Computed values

formula & symmetry & case & functional & result & experiment \\
\hline
Zr$_{2}$Si$_{5}$C$_{7}$ & R3m, #160 & - & PET-OMat-S (machine-learned potential) & lowest zone-centre optic mode frequency (negative when imaginary) -39.37 1/cm & - \\
ordered TiW$_{0.5}$Mo$_{0.5}$C$_{2}$ & C2/m, #12 & - & PET-OMat-S (machine-learned potential) & lowest zone-centre optic mode frequency (negative when imaginary) -52.13 1/cm & - \\
Mg$_{7}$MnO$_{8}$ & P4/mmm, #123 & - & rigid-ion Morse (force field) & lowest zone-centre optic mode frequency (negative when imaginary) 159.0 1/cm & - \\
ordered In$_{0.75}$Ga$_{0.25}$As$_{0.5}$Sb$_{0.5}$ & Pmm2, #25 & - & PET-MAD-S 1.6 (machine-learned potential) & lowest zone-centre optic mode frequency (negative when imaginary) 38.37 1/cm & - \\
Ca2AuP & R3m & - & PET-OMat-S (machine-learned potential) & lowest zone-centre optic mode frequency (negative when imaginary) 62.40 1/cm & - \\
Hg2InAlCl4 & Cm & - & r2SCAN & lowest zone-centre optic mode frequency (negative when imaginary) 11.08 1/cm & - \\
ZrPo & P63/mmc & - & WC & lowest zone-centre optic mode frequency (negative when imaginary) 75.37 1/cm & - \\
AmOBr & - & sheet, under an in-plane biaxial strain of +2.25% & PBEsol & lowest zone-centre optic mode frequency (negative when imaginary) 61.75 1/cm & - \\
MoPd$_{3}$Si$_{2}$ & P4/mmm, #123 & - & PBEsol & lowest zone-centre optic mode frequency (negative when imaginary) 55.17 1/cm & - \\
Pb$_{7}$S$_{5}$Se$_{2}$ & C2/m, #12 & - & PBEsol & lowest zone-centre optic mode frequency (negative when imaginary) 36.75 1/cm & - \\
Cu$_{4}$AgSn & C2, #5 & - & MACE-MPA-0 (machine-learned potential) & lowest zone-centre optic mode frequency (negative when imaginary) 54.77 1/cm & - \\
PdAuIn$_{4}$ & P4/mmm, #123 & - & HSE06 & lowest zone-centre optic mode frequency (negative when imaginary) 68.26 1/cm & - \\
Ca4Ni4Ga & C2/m & - & MACE-MPA-0 (machine-learned potential) & lowest zone-centre optic mode frequency (negative when imaginary) 84.50 1/cm & - \\
GdSc$_{2}$ZnN & P4/mmm, #123 & - & PBEsol & lowest zone-centre optic mode frequency (negative when imaginary) 90.52 1/cm & - \\
Al$_{6}$O & R$\bar{3}$m, #166 & cell parameters taken from Ga$_{6}$O & MACE-MPA-0 (machine-learned potential) & lowest zone-centre optic mode frequency (negative when imaginary) 74.91 1/cm & - \\
Hf$_{6}$MoCu & Pmmm, #47 & - & MACE-MPA-0 (machine-learned potential) & lowest zone-centre optic mode frequency (negative when imaginary) 58.86 1/cm & - \\
Al$_{4}$BN$_{4}$Sb & R3m, #160 & - & MACE-MPA-0 (machine-learned potential) & lowest zone-centre optic mode frequency (negative when imaginary) 48.67 1/cm & - \\
Li$_{3}$MgGa$_{4}$ & P$\bar{4}$m2, #115 & - & PET-OMAD-S (machine-learned potential) & lowest zone-centre optic mode frequency (negative when imaginary) -91.76 1/cm & - \\
Mn$_{6}$CN$_{2}$ & P$\bar{3}$1m, #162 & - & PET-OMat-S (machine-learned potential) & lowest zone-centre optic mode frequency (negative when imaginary) 164.9 1/cm & - \\
NaH6PO6 & P212121 & - & r2SCAN & lowest zone-centre optic mode frequency (negative when imaginary) 61.94 1/cm; mean clamped-ion dielectric constant 2.163; long-wavelength refractive index n$_{∞}$ averaged over polarisation directions 1.471 & refractive index 1.4629 (single value) \\
V$_{2}$Ir & I4/mmm, #139 & - & LDA & lowest zone-centre optic mode frequency (negative when imaginary) 187.6 1/cm & - \\
ordered Cd$_{0.25}$Mg$_{0.75}$S$_{0.5}$Te$_{0.5}$ & R3m, #160 & - & SevenNet-0 (machine-learned potential) & lowest zone-centre optic mode frequency (negative when imaginary) 28.48 1/cm & - \\
C$_{18}$H$_{10}$Cl$_{2}$O$_{2}$S$_{2}$ & P$\bar{1}$, #2 & -2.4% axial strain in the [100] direction & PET-MAD-S 1.6+D3(BJ) (machine-learned potential) & lowest zone-centre optic mode frequency (negative when imaginary) 51.18 1/cm & - \\
Cd3Hg4Se2Te5 & R3m & - & SevenNet-0 (machine-learned potential) & lowest zone-centre optic mode frequency (negative when imaginary) 12.50 1/cm & - \\